Compound & System & Functional & Remark & Result \\
\hline
(101)-oriented α-cristobalite SiO$_{2}$ with 4.9 single surface silanol groups per square nanometer & etch step (*NH)Si(CH3)3 + HCl(g) → *NH2 + SiCl(CH3)3(g) (HCl breaking the last Si-N back bond), lateral cell size: 1.63 nm² & transition-state theory on rev-vdW-DF2//r2SCAN+rVV10 & r2SCAN+rVV10 missed its lab check on barriers; a higher saddle may lie on the way; the saddle covers only a later part of the step & log10 of the forward rate per vacant site (s⁻¹) from the gas at a reactant partial pressure of 1 Torr and 250 °C -1.7; log10 of the forward rate per vacant site (s⁻¹) from the gas at a reactant partial pressure of 1 Torr and 600 °C -0.4; decadic logarithm of the barrier-crossing rate constant in s⁻¹ from the adsorbed state at 25 °C -5.4; decadic logarithm of the barrier-crossing rate constant in s⁻¹ from the adsorbed state at 250 °C 2.3; decadic logarithm of the barrier-crossing rate constant in s⁻¹ from the adsorbed state at 600 °C 6.5 \\
Ge(111):H (1 H per top Ge) & etch step Br2(g) → Br (on a further Ge) + Br (on a further Ge), with the surface's Ge-Ge and Ge-Ge parted, and Ge-H formed (the first reaction of Br2 near the Ge-Ge back bond of (*Ge)GeBr3), lateral cell size: 1.25 nm² & transition-state theory on r2SCAN+rVV10 & this method missed its lab check on barriers; a lower path may exist; another bond may react more easily & log10 of the forward rate per vacant site (s⁻¹) from the gas at a reactant partial pressure of 1 Torr and 25 °C -4.7; log10 of the forward rate per vacant site (s⁻¹) from the gas at a reactant partial pressure of 1 Torr and 250 °C -1.9; log10 of the forward rate per vacant site (s⁻¹) from the gas at a reactant partial pressure of 1 Torr and 600 °C -0.3; decadic logarithm of the barrier-crossing rate constant in s⁻¹ from the adsorbed state at 25 °C -0.6; decadic logarithm of the barrier-crossing rate constant in s⁻¹ from the adsorbed state at 250 °C 4.8; decadic logarithm of the barrier-crossing rate constant in s⁻¹ from the adsorbed state at 600 °C 7.7 \\
fluorinated α-Al$_{2}$O$_{3}$ (0001) surface with an F coverage of 15.3 nm⁻² & ligand transfer F* + SnCl4 → Cl* + SnFCl3, which hands Cl to a top Al atom (originally bonded to 3 O and 3 F), in-plane supercell area: 1.37 nm2 & transition-state theory on ωB97M-V//r2SCAN+rVV10 & r2SCAN+rVV10 missed its lab check on barriers; a lower path may exist; a surface atom is also pulled from its site; the products lie above the transition state & base-10 logarithm of the forward rate per unoccupied site in s⁻¹, from the gas at 1 Torr, 150 °C -26.6; base-10 logarithm of the forward rate per unoccupied site in s⁻¹, from the gas at 1 Torr, 250 °C -21.1; base-10 logarithm of the forward rate per unoccupied site in s⁻¹, from the gas at 1 Torr, 350 °C -17.4; common logarithm of the elementary-step rate constant in s⁻¹ at 150 °C, referenced to the adsorbed state -19.2; common logarithm of the elementary-step rate constant in s⁻¹ at 250 °C, referenced to the adsorbed state -13.0; common logarithm of the elementary-step rate constant in s⁻¹ at 350 °C, referenced to the adsorbed state -8.9 \\
Si0.5Ge0.5(100)-(2×1), with one H on each dimer atom & etch step (*Ge)(*Si)(*SiH)Ge(OH) + H2O(g) → (*Si)(*SiH)Ge(OH)2 + *GeH (H2O breaking the Ge-Ge back bond), at the Ge that starts bonded to O at 1.81, Si at 2.40, Si at 2.47 and Ge at 2.45 Å, whose 2.45 Å bond breaks, 1.22 nm² cell & transition-state theory on rev-vdW-DF2//r2SCAN+rVV10 & r2SCAN+rVV10 missed its lab check on barriers; one random arrangement of the alloy & log10 of the forward rate per vacant site (s⁻¹) from the gas at a reactant partial pressure of 1 Torr and 25 °C -18.5; log10 of the forward rate per vacant site (s⁻¹) from the gas at a reactant partial pressure of 1 Torr and 250 °C -9.9; log10 of the forward rate per vacant site (s⁻¹) from the gas at a reactant partial pressure of 1 Torr and 600 °C -5.2; decadic logarithm of the barrier-crossing rate constant in s⁻¹ from the adsorbed state at 25 °C -15.7; decadic logarithm of the barrier-crossing rate constant in s⁻¹ from the adsorbed state at 250 °C -4.3; decadic logarithm of the barrier-crossing rate constant in s⁻¹ from the adsorbed state at 600 °C 1.8 \\
Si(100)-(2×1):F with one F on each dimer atom & etch step (*Si)SiF3 + Br(g) → *Si• + SiBrF3(g) (Br• breaking the last Si-Si back bond; once the site has reacted with 2 F2), in-plane supercell area: 1.18 nm2 & transition-state theory on HSE06-D3(BJ)//r2SCAN+rVV10 & this method missed its lab check on barriers; a barrierless path may exist; its electronic state is in doubt; semilocal DFT tends to lower or remove radicals' barriers; without the halogen atom's spin-orbit coupling & base-10 logarithm of the forward rate per unoccupied site in s⁻¹, from the gas at 1 Torr, 25 °C -2.9; base-10 logarithm of the forward rate per unoccupied site in s⁻¹, from the gas at 1 Torr, 250 °C 0.0; base-10 logarithm of the forward rate per unoccupied site in s⁻¹, from the gas at 1 Torr, 600 °C 1.7 \\
4H-SiC(0001):OH, one OH group per outermost Si & reaction O-H* + AlMe3 → O-AlMe2* + CH4 (first ligand exchange), computational cell spanning 0.98 nm^2 & transition-state theory on RPBE//r2SCAN+rVV10 & r2SCAN+rVV10 missed its lab check on barriers; a lower path may exist; on the hexagonally stacked one of this polytype's two terraces & log10 of the gas-surface reaction rate per available site (s⁻¹) at a reactant partial pressure of 1 Torr and 100 °C -13.2; log10 of the gas-surface reaction rate per available site (s⁻¹) at a reactant partial pressure of 1 Torr and 200 °C -10.7; log10 of the gas-surface reaction rate per available site (s⁻¹) at a reactant partial pressure of 1 Torr and 300 °C -9.0; log10 of the gas-surface reaction rate per available site (s⁻¹) at a reactant partial pressure of 1 Torr and 400 °C -7.9 \\
β-Si3N4(0001) with 6.0 OH and 6.0 NH per nm² & etch step (*N)2(*NH)SiF + HF(g) → (*N)(*NH)SiF2 + *NH (HF breaking the Si-N back bond (to *N), with a neighbouring group of the surface as the proton's relay), 1.50 nm² cell & transition-state theory on HSE06-D3(BJ)//r2SCAN+rVV10 with a CCSD(T) cluster correction & r2SCAN+rVV10 missed its lab check on barriers; a higher saddle may lie on the way; a lower path may exist; the surface is metastable, as it has a lower form & log10 of the forward rate per vacant site (s⁻¹) from the gas at a reactant partial pressure of 1 Torr and 25 °C -28.7; log10 of the forward rate per vacant site (s⁻¹) from the gas at a reactant partial pressure of 1 Torr and 250 °C -15.2; log10 of the forward rate per vacant site (s⁻¹) from the gas at a reactant partial pressure of 1 Torr and 600 °C -8.0; decadic logarithm of the barrier-crossing rate constant in s⁻¹ from the adsorbed state at 25 °C -26.7; decadic logarithm of the barrier-crossing rate constant in s⁻¹ from the adsorbed state at 250 °C -9.8; decadic logarithm of the barrier-crossing rate constant in s⁻¹ from the adsorbed state at 600 °C -0.8 \\